We ran r2SCAN+rVV10 on a surface Ga atom (bonded to 3 As, and to N of the adsorbate; 0.2 Å below the adsorbate-free surface's top heavy atom) beside intact adsorbed SiMe3(NMe2) on bare GaAs(110) (coverage 0.74 per nm²) and found that its smallest bond length d(Ga–As) is 2.44 Å, its distance from Ga to its farthest bonded As neighbor is 2.53 Å and its d(Ga–N_ads) is 2.17 Å.